{"compound": "SrCr2C2", "space_group": "No. 139", "system": "-1% biaxial strain in the (001) plane", "method": "r²SCAN", "mean atomic volume [Å3/atom]": 14.4}
{"compound": "FrTl2NbS4", "space_group": "No. 121", "system": "+0.8% uniaxial strain along [110]", "method": "r²SCAN", "mean atomic volume [Å3/atom]": 32.6}